{"formula": "Mg4Ti3N6", "sg": "R3", "xc": "DFT (r2SCAN)", "theoretical energy band gap [eV]": 0.40}
{"formula": "La4C9", "sg": "R3c", "xc": "hybrid DFT (HSE06)", "theoretical energy band gap [eV]": 1.03}
{"formula": "MgHgSn2P4", "sg": "I-4", "xc": "DD-r2SCANH with spin-orbit coupling", "theoretical energy band gap [eV]": 1.40}
{"formula": "CsPrTe2", "sg": "R-3m", "xc": "hybrid DFT (HSE06)", "remark": "4f levels left out", "theoretical energy band gap [eV]": 1.91}
{"formula": "Ba3MoO6", "sg": "P1", "xc": "hybrid DFT (HSE06)", "theoretical energy band gap [eV]": 3.59}
{"formula": "SiC", "sg": "Pbca", "xc": "DFT (r2SCAN)", "theoretical energy band gap [eV]": 2.71, "measured": "SiC (phase not stated): band gap = 2.3 eV (298 K, one of two polymorphs)"}
{"formula": "LiSbTe2", "sg": "R-3m", "xc": "hybrid DFT (HSE06)", "theoretical energy band gap [eV]": 1.12}
{"formula": "Mg4NiRh6As6", "sg": "Im-3m", "xc": "DFT (r2SCAN)", "theoretical energy band gap [eV]": 0.00}
{"formula": "InPO4", "sg": "I4_1/amd", "xc": "an optimally tuned hybrid with spin-orbit coupling", "theoretical energy band gap [eV]": 6.54, "measured": "InPO4 (Cmcm): band gap = 3.8 eV"}
{"formula": "Mg3Cd4S7", "sg": "P6_3", "xc": "hybrid DFT (HSE06)", "theoretical energy band gap [eV]": 3.13}
{"formula": "RbLiIn2F6", "sg": "R3m", "xc": "r2SCAN+rVV10", "theoretical energy band gap [eV]": 3.69}
{"formula": "Li3Ba4CuAs4", "sg": "P6_3/mmc", "xc": "DFT (r2SCAN)", "theoretical energy band gap [eV]": 0.70}